First-principles data

According to GGA-PBEsol, Na6GaH8 in Fm-3m has a shear modulus G of 14 GPa and a modulus of elasticity of 35 GPa.
According to r²SCAN, cubic Ba3CaPd3Si20 in Pm-3n, cubic has an average volume per atom of 20.4 Å³/atom.
At the r²SCAN level, rhombohedral Co3Mn10N13 in R3m, rhombohedral shows an average volume per atom of 9.3 Å³/atom.
According to r2SCAN+U, monoclinic HfV3O8 in Pc, monoclinic has a calculated Eg of 1.00 eV.